First-principles data

a shorted capacitor of wurtzite Al0.67Sc0.33N (0001) between Mo(110) electrodes, 8 cation planes thick, ordered alloy with zigzag chains of the rarer cation, bcc Mo strained to fit the film, abrupt single-domain model, with Al in place of all the outermost cations at its top interface, polarized away from the top interface / TASK on r²SCAN+rVV10 geometries (remark: not checked against measurements) / out-of-plane internal field E_int in the film (positive if parallel to the polarization) 2.6 MV/cm
hexagonal wurtzite Al₀.₆₇Sc₀.₃₃N(0001) slab between the Ti-terminated (111) surfaces of two TiN electrodes shorted together, 8 cation planes thick, ordered alloy with zigzag chains of the rarer cation, rock-salt TiN strained to fit the film, abrupt single-domain model, with Hf in place of all the outermost cations at its top interface, polarized toward the top interface / r²SCAN+rVV10 (remark: not checked against measurements; the electrode is strained by up to 5.6%) / out-of-plane internal field E_int in the film (positive if parallel to the polarization) 2.2 MV/cm
short-circuited Rh(111)/Hf₀.₅Zr₀.₅O₂(111)/Rh(111) capacitor with the film in the ferroelectric Pca2_1 phase, 6 cation planes thick, ordered alloy, fcc Rh strained to fit the film, abrupt single-domain model, polarization counted from cubic fluorite, with 1/2 O removed for each outermost cation at its top interface, polarized toward the top interface / RPBE on r²SCAN+rVV10 geometries (remark: not checked against measurements) / out-of-plane internal field E_int in the film (positive if parallel to the polarization) -0.7 MV/cm